According to SCAN, a (010) slab of Sr₃As₄ (space group Fdd2, orthorhombic) (8.9 Å thick) has an EA of 2.52 eV.